Calculated properties

compound  space group  method  elastic stiffness constant C<sub>44</sub> [GPa]  Poisson's ratio ν<sub>H</sub> in the Hill approximation  longitudinal wave velocity of the polycrystalline aggregate [km/s]  aggregate shear-wave velocity V<sub>S</sub> [km/s]  θ<sub>D</sub>^el [K]
tetragonal Ge1 Hf2 O8 Si1  I-4  MACE-MPA-0 (machine-learned potential)  76.53  0.311  6.669  3.494  535.5